DFT results

At the PBEsol level, Ru₃AuAl₄ (Pmmm) shows a compression modulus of 202 GPa.
According to SCAN, VCl₃ (R3̄c) has a largest atomic spin magnetic moment of 1.918 μ_B.
At the WC level, KMgCuSe₂ (P2/c) shows a theoretical minimum direct band gap of 2.139 eV.
According to HSE06+BSE, LiAlO₂ (I4̄2d) (using the LiGaO₂ cell parameters) has a binding energy Eb of the lowest-energy direct exciton of 1.096 eV, an excitation energy of the lowest-lying bright excitonic state of 5.711 eV and an index of refraction at 589 nm (excitons included) of 1.729. When unstrained LiAlO2 (phase not stated) is measured, the refractive index is 1.6223 (at 589 nm, middle principal value).
At the LDA level, MgZn₂AsClI₂ (Pm) shows a theoretical minimum direct band gap of 1.455 eV.
At the PBEsol level, KCaScF₆ (P6̄) shows a G_VRH of 37.67 GPa, a VRH-averaged elastic modulus E of 98.68 GPa, a ν_VRH of 0.310, a polycrystalline longitudinal elastic wave velocity vl of 6.135 km/s and a S-wave velocity of the polycrystalline material of 3.220 km/s.
According to HSE06, Rb₂SnCd₂Te₄ (C2/m) has a theoretical energy gap of 1.50 eV.
At the HSE06 level, CaAg₃Si₂ (Cmmm) shows a lowest zone-center optical phonon frequency (negative if imaginary) of 51.08 cm⁻¹.
At the PBEsol level, Mg₂Hg₅S₇ (R3m) ([0001], [11̄00] shear strain component = +3%) (remark: doubtful: the gap is so narrow that the bands may be crossed or inverted) shows a theoretical minimum direct band gap of 0.060 eV.
At the LAK level, Pd₂InAl (P4/mmm) (remark: doubtful) shows an average Fermi velocity of 8.343 10⁵ m/s.
According to r2SCAN, IrNiCu (I4mm) (at 10 GPa) has a lowest zone-center optical phonon frequency (negative if imaginary) of 153.4 cm⁻¹.
According to r2SCAN, Mg₃Zr₂TiN₆ (C2/m) (remark: without LO-TO splitting) has a highest optical phonon frequency at Γ of 672 cm⁻¹.